Calculated properties

Formula  Space group  Method  Average electron effective mass [m_0]
BeHgZn2Te2Se2  P1  HSE06  0.13